MACE-MPA-0 (machine-learned potential) gives Pb2In2KCs (space group #99) (applied [100]–[001] shear of +3.38%) (remark: without LO-TO splitting) a highest zone-center phonon of 104 cm⁻¹.